First-principles data

compound & case & theory & remark & reverse E$_{a}$ relative to isolated adsorbed products [eV] & transition-state energy relative to the gas-phase reactant [eV] & TS energy shift, covered minus clean surface, gas-referenced [eV] \\
\hline
dissociation step H$_{2}$(a) → 2 H(a) over Ru(0001) with an adlayer of 2.0 CH$_{2}$CHCHCH$_{2}$ per nm² & 1.02 nm² cell & r2SCAN+rVV10//rev-vdW-DF2 & the same calculation in rev-vdW-DF2 missed its lab check on clean surfaces' barriers & 0.80 & -0.51 & 0.16 \\